First-principles data

r²SCAN+SOC predicts that Ba incorporated on the Hf sublattice (15-fold site) in trigonal Hf5Si3 (space group P-31m, No. 162) (1 in 30) has a density of states within about 0.4 eV of the Fermi level of 0.499 states/eV per atom.
rVV10 predicts that Si substituting for Te (3-fold site) in beta-As2Te3 (space group R-3m) (1 in 21) has a substitution energy of 1.14 eV.
HSE06 predicts that a neutral B monovacancy in rhombohedral MgB2GeO6 (space group R-3, No. 148) (40-atom cell) has a mean outward shift of the defect site's first shell of neighbours of 0.174 Å and a largest shift of a host atom of 0.197 Å.
rev-vdW-DF2 predicts that the (11-20) surface of Mg6Pd2Zn (space group P-3m1) (4.6 Å film) (remark: doubtful) has a density of states within about 0.2 eV of the Fermi level of 0.493 states/eV per atom.
r²SCAN predicts that Bi substituting for Al in NiAs-type AlP (space group P63/mmc) (1 in 24) has a lattice constant a of 3.615 Å, a lattice constant c of 5.805 Å, a mean distance from the doped site to its 6 nearest neighbours of 2.719 Å and a change in volume per atom of 2.684 %.
HSEsol predicts that CdIn4As4Se (space group R3m) has a calculated widest gap near the Fermi level of 0.289 eV and a calculated gap between filled and empty levels of 0.289 eV.
rVV10 gives Nb incorporated on the Ta sublattice in trigonal HfZrTaSe6 (space group P3m1, No. 156) (1 in 4) a density of states within about 0.4 eV of the Fermi level of 0.315 states/eV per atom.
HSE06 gives Si incorporated on the Ge sublattice in chalcopyrite MgGeAs2 (1 in 8) (remark: doubtful: it includes the strain energy of another functional's geometry) a substitution energy of -0.21 eV.